DFT-HSE06 run on CsBiSe2 (R-3m), substitutional Sb impurity at the Bi site, on 1 of 7 sublattice sites finished: lattice constant a = 4.324 Å, lattice constant c = 25.12 Å, mean distance from the doped site to its 6 nearest neighbours = 2.919 Å, change in volume per atom = -0.626 %
DFT-r2SCAN run on Ba2V3O9 (P2_1), substitutional Bi impurity at the vanadium site (site 3 of 3), on 1 of 6 sublattice sites finished: lattice constant a = 7.934 Å, lattice constant b = 6.442 Å, lattice constant c = 9.328 Å, mean distance from the doped site to its nearest neighbour = 2.126 Å, change in volume per atom = 4.039 %
DFT-r2SCAN run on MoRu2Ni (Imm2) finished: lattice constant a = 2.731 Å, lattice constant b = 8.436 Å, lattice constant c = 4.620 Å, density = 11.13 g/cm³, mean distance to the nearest neighbour = 2.596 Å, shortest distance between two atoms = 2.590 Å
DFT-r2SCAN run on BaPdS2 (Cmcm) finished: lattice constant a = 6.825 Å, lattice constant b = 10.71 Å, lattice constant c = 5.654 Å
DFT-r2SCAN run on cubic BAs finished: lattice constant a = 4.784 Å; vs experimental value: a = 4.777 Å (cubic, 298 K)
DFT-PBEsol run on SrPuO4 (R-3m) finished: lattice constant a = 3.890 Å, lattice constant c = 18.19 Å, density = 8.268 g/cm³, mean distance to the nearest neighbour = 2.154 Å, shortest distance between two atoms = 1.946 Å; vs experimental value: density = 7.72 g/cm³ (rhombohedral)
DFT-r2SCAN run on Al6P5As (C222), substitutional Hg impurity at the Al site (next to 1 As and 3 P), on 1 of 24 sublattice sites finished: lattice constant a = 5.539 Å, lattice constant b = 16.56 Å, lattice constant c = 5.518 Å, mean distance from the doped site to its 4 nearest neighbours = 2.543 Å, change in volume per atom = 0.805 %
DFT-r2SCAN run on Mo6NiGa (Pm-3) finished: lattice constant a = 4.906 Å, density = 9.901 g/cm³, mean distance to the nearest neighbour = 2.525 Å, mean distance from Ni to its 12 nearest neighbours = 2.743 Å
r²SCAN+rVV10 run on PtTeCl2 (P21/m), Br substituting for Cl (1-fold site), 1 in 16 finished: lattice constant a = 7.504 Å, lattice constant b = 3.714 Å, lattice constant c = 7.885 Å, mean distance from the doped site to its nearest neighbour = 2.644 Å, change in volume per atom = 0.813 %
r²SCAN+D3(BJ) run on Nb2WSe6 (C2/m) finished: lattice constant a = 16.30 Å, lattice constant b = 3.437 Å, lattice constant c = 7.495 Å, density = 7.145 g/cm³, mean distance to the nearest neighbour = 2.538 Å, β of the conventional cell = 111.0 °
DFT-PBEsol run on ordered Ta2.5Nb1.5N3 (C2/m) (remark: doubtful: the k-mesh, or the interpolation on it, may be too coarse) finished: lattice constant a = 6.142 Å, lattice constant b = 8.586 Å, lattice constant c = 6.168 Å
DFT-r2SCAN run on Mg3Au2In (Pmc21), Pb substituting for In, 1 in 4 finished: lattice constant a = 4.438 Å, lattice constant b = 8.521 Å, lattice constant c = 6.330 Å, mean distance from the doped site to its 13 nearest neighbours = 3.197 Å, change in volume per atom = 1.642 %
DFT-r2SCAN run on chalcopyrite AgInSe2, substitutional Ir impurity at the In site, on 1 of 10 sublattice sites finished: lattice constant a = 6.159 Å, lattice constant c = 11.66 Å, mean distance from the doped site to its 4 nearest neighbours = 2.392 Å, change in volume per atom = -1.552 %
DFT-r2SCAN run on AuCu4 (I4/m) finished: lattice constant a = 5.881 Å, lattice constant c = 3.683 Å, density = 11.76 g/cm³, mean distance to the nearest neighbour = 2.551 Å, shortest distance between two atoms = 2.530 Å
DFT-r2SCAN run on ordered Ge0.5Si2Sn0.5C2 (Cm), substitutional Bi impurity at the Ge site, on 1 of 5 sublattice sites finished: lattice constant a = 5.604 Å, lattice constant b = 18.09 Å, lattice constant c = 3.109 Å, mean distance from the doped site to its 4 nearest neighbours = 2.740 Å, change in volume per atom = 1.988 %
DFT-r2SCAN run on rhombohedral perovskite BiAlO3, substitutional Au impurity at the Al site, on 1 of 8 sublattice sites finished: lattice constant a = 5.454 Å, lattice constant c = 13.48 Å, mean distance from the doped site to its 6 nearest neighbours = 2.151 Å, change in volume per atom = 4.015 %
DFT-r2SCAN run on VNbW2O10 (P4mm) finished: lattice constant a = 6.846 Å, lattice constant c = 4.196 Å
DFT-r2SCAN run on W8Mo (I4/mmm) finished: lattice constant a = 9.496 Å, lattice constant c = 3.170 Å, density = 18.20 g/cm³, mean distance to the nearest neighbour = 2.742 Å, shortest distance between two atoms = 2.741 Å
DFT-r2SCAN run on Cu2CdGeS2Se2 (C2), substitutional Zn impurity at the Cd site, on 1 of 4 sublattice sites finished: lattice constant a = 12.11 Å, lattice constant b = 5.574 Å, lattice constant c = 5.587 Å, mean distance from the doped site to its 4 nearest neighbours = 2.453 Å, change in volume per atom = -1.489 %
DFT-PBEsol run on WMnRu2 (Fm-3m), substitutional Nb impurity at the W site, on 1 of 8 sublattice sites finished: lattice constant a = 6.075 Å, mean distance from the doped site to its 8 nearest neighbours = 2.654 Å, change in volume per atom = 0.317 %
DFT-r2SCAN run on InAl3N4 (Pm), O substituting for N (site 2 of 8), 1 in 16 finished: lattice constant a = 7.542 Å, lattice constant b = 3.185 Å, lattice constant c = 7.756 Å, mean distance from the doped site to its 4 nearest neighbours = 2.061 Å, change in volume per atom = 0.638 %
DFT-r2SCAN run on Ga4Al2PAs5 (R3), substitutional Sb impurity at the P site, on 1 of 4 sublattice sites finished: lattice constant a = 6.913 Å, lattice constant c = 19.74 Å, mean distance from the doped site to its 4 nearest neighbours = 2.593 Å, change in volume per atom = 1.501 %
DFT-r2SCAN run on Ti2Rh (I4/mmm), substitutional Sb impurity at the Ti site, on 1 of 18 sublattice sites finished: lattice constant a = 3.052 Å, lattice constant c = 9.922 Å, mean distance from the doped site to its 14 nearest neighbours = 2.938 Å, change in volume per atom = 1.050 %
DFT-r2SCAN run on Ti3Ru2Sn3 (P-62m) finished: lattice constant a = 7.289 Å, lattice constant c = 3.084 Å, density = 8.213 g/cm³, mean distance to the nearest neighbour = 2.730 Å, shortest distance between two atoms = 2.706 Å
rVV10 run on USeO5 (P2_1/m), substitutional S impurity at the O site (site 1 of 3), on 1 of 20 sublattice sites finished: lattice constant a = 4.356 Å, lattice constant b = 9.656 Å, lattice constant c = 5.582 Å, mean distance from the doped site to its nearest neighbour = 2.210 Å, change in volume per atom = 6.566 %
DFT-r2SCAN run on Cu2CdSiSe4 (Pmn2_1), substitutional Au impurity at the Cd site, on 1 of 4 sublattice sites finished: lattice constant a = 7.982 Å, lattice constant b = 6.782 Å, lattice constant c = 6.573 Å, mean distance from the doped site to its 4 nearest neighbours = 2.607 Å, change in volume per atom = -0.764 %
DFT-r2SCAN run on ordered Ga2.5Al1.5N3P (Cm), substitutional Ge impurity at the P site (next to 3 Al and 1 Ga), on 1 of 4 sublattice sites finished: lattice constant a = 12.64 Å, lattice constant b = 3.276 Å, lattice constant c = 11.65 Å, mean distance from the doped site to its 4 nearest neighbours = 2.292 Å, change in volume per atom = 0.806 %
DFT-HSE06 run on NbVO5 (P2_1/m) finished: lattice constant a = 4.079 Å, lattice constant b = 3.691 Å, lattice constant c = 12.20 Å, density = 4.050 g/cm³, mean distance to the nearest neighbour = 1.747 Å, β of the conventional cell = 90.55 °
DFT-HSE06 run on SnI2O6F2, substitutional Cl impurity at the O site (site 1 of 3) in a sheet, on 1 of 18 sublattice sites finished: lattice constant a = 5.612 Å, lattice constant b = 6.360 Å, height between the outermost atoms = 3.760 Å, change in area per atom = 3.729 %
DFT-PBEsol run on EuSeO3Cl (Pnma), substitutional Cr impurity at the Se site, on 1 of 4 sublattice sites finished: lattice constant a = 7.509 Å, lattice constant b = 7.151 Å, lattice constant c = 8.838 Å, mean distance from the doped site to its 3 nearest neighbours = 1.634 Å, change in volume per atom = 4.002 %
DFT-r2SCAN run on Cu4ZnAl (C2/m), substitutional Cd impurity at the Zn site, on 1 of 6 sublattice sites finished: lattice constant a = 8.317 Å, lattice constant b = 3.487 Å, lattice constant c = 5.405 Å, mean distance from the doped site to its 12 nearest neighbours = 2.661 Å, change in volume per atom = 1.489 %
DFT-r2SCAN run on CaCu2O3 (Pmmn), Ta substituting for Ca, 1 in 8 finished: lattice constant a = 4.285 Å, lattice constant b = 9.732 Å, lattice constant c = 3.500 Å, mean distance from the doped site to its 6 nearest neighbours = 2.015 Å, change in volume per atom = 0.062 %